DFT results

Crystal & Symmetry & Theory & Result \\
\hline
Pt$_8$PdRu$_2$ & C2/m, No. 12 & DFT (r2SCAN) & elastic stiffness C11 384 GPa; elastic stiffness C12 217 GPa; elastic stiffness C13 183 GPa; elastic stiffness C22 371 GPa; elastic stiffness C23 212 GPa; elastic stiffness C33 391 GPa \\
VTiB$_2$ & Amm2, No. 38 & DFT (r2SCAN) & elastic stiffness C44 213 GPa; elastic stiffness C55 211 GPa; elastic stiffness C66 267 GPa \\
Au$_4$Y$_3$ & R$\bar{3}$, No. 148 & DFT (r2SCAN) & elastic stiffness C11 136 GPa; elastic stiffness C12 73.4 GPa; elastic stiffness C13 78.0 GPa; elastic stiffness C33 135 GPa; elastic stiffness C44 34.2 GPa; elastic stiffness C14 -1.3 GPa \\
PtPb$_2$O$_6$ & Pnnm, No. 58 & DFT (r2SCAN) & elastic stiffness C11 91.7 GPa; elastic stiffness C12 67.3 GPa; elastic stiffness C13 98.7 GPa; elastic stiffness C22 269 GPa; elastic stiffness C23 91.8 GPa; elastic stiffness C33 217 GPa \\
Zn$_5$Ni$_4$Fe & P4/mmm, No. 123 & DFT (r2SCAN) & elastic stiffness C11 258 GPa; elastic stiffness C12 79.8 GPa; elastic stiffness C13 144 GPa; elastic stiffness C33 187 GPa; elastic stiffness C44 113 GPa; elastic stiffness C66 61.7 GPa \\
MgMn$_2$B$_2$O$_6$ & R$\bar{3}$, No. 148 & r2SCAN+U & elastic stiffness C11 306 GPa; elastic stiffness C12 120 GPa; elastic stiffness C13 64.5 GPa; elastic stiffness C33 185 GPa; elastic stiffness C44 37.7 GPa; elastic stiffness C14 -22.3 GPa \\
Sc2TiRh5B2 & P4/mbm & DFT (r2SCAN) & elastic stiffness C11 351 GPa; elastic stiffness C12 144 GPa; elastic stiffness C13 147 GPa; elastic stiffness C33 355 GPa; elastic stiffness C44 102 GPa; elastic stiffness C66 125 GPa \\
GaNiHo & Pnma, No. 62 & DFT (r2SCAN) & elastic stiffness C44 44.2 GPa; elastic stiffness C55 13.0 GPa; elastic stiffness C66 29.8 GPa \\